{"formula": "orthorhombic BaClCsI2", "sg": "Pmmm", "case": "constrained to the CsPbClI2 lattice", "xc": "DFT-HSE06", "calculated energy gap [eV]": 4.1}
{"formula": "Ge2Sc2Se5", "case": "two-dimensional crystal", "xc": "DFT-HSE06", "CBM depth below vacuum [eV]": 4.6}